Computed values

formula  space group  case  functional  result
AuCu5I6  P3m1  +2% biaxial strain in the (11-20) plane  MACE-MPA-0 (machine-learned potential)  volume 29.7 Å³ per atom
Rh2Co3Al5  P-6m2  -  PBE  density 6.134 g/cm³; mean distance to the nearest neighbour 2.580 Å; lattice constant a 2.732 Å; lattice constant c 21.67 Å; mean distance from the Rh site to its 12 nearest neighbours 2.662 Å